Calculated properties

According to r2SCAN+rVV10, a surface C atom (bonded to 3 H, and to C of the adsorbate; 1.3 Å below the adsorbate-free surface's top heavy atom) beside reacted trifluoroacetylacetone (enol) (turned into C6H8F3O2 (with CH3 from the slab, on Si)) on α-cristobalite SiO2(101) with 2.4 OSiMe3 and 2.4 OH per nm² (coverage 0.61 per nm²) (remark: one of several forms of this termination; other products may be lower) has a bond length C-H of 1.09 Å and a bond length C-C (to the adsorbate) of 1.52 Å.
At the r2SCAN+rVV10 level, a C atom (in C2H6Al; bonded to 3 H and Al, and to Cu of the surface) of the adsorbed product of the step AlMe3 → AlMe2* + Me* on clean Cu(100) (coverage 0.99 per nm²) (remark: the product may have lower forms) shows a bond length C-H of 1.10 Å, a bond length C-Al of 2.03 Å, a bond length C-Cu (to the surface) of 2.38 Å and a height above the adsorbate-free surface's top heavy atom of 2.5 Å.
At the r2SCAN+rVV10 level, a C atom (in C4H10AlO; bonded to 3 H and Al) of reacted AlMe2(OiPr) (split into C4H10AlO (on Hf and O) and CH3 (on Hf)) on clean (001)-oriented monoclinic HfO$_2$ surface (coverage 0.95 per nm²) (remark: the surface is metastable, as it has a lower form; other products may be lower) shows a bond length C-H of 1.09 Å, a bond length C-Al of 1.95 Å and a height above the adsorbate-free surface's top heavy atom of 2.9 Å.
According to r2SCAN+rVV10, a C atom (in C4H12NSi; bonded to 3 H and C; one of 2 alike) of reacted SiH2(NEt2)2 (split into C4H12NSi (on Si) and C4H10N (on Si)) on clean (100) surface of silicon with p(2×2) ordering of buckled dimers (coverage 0.42 per nm²) (remark: other products may be lower) has a bond length C-H of 1.09 Å, a bond length C-C of 1.51 Å and a height above the adsorbate-free surface's top heavy atom of 1.7 Å.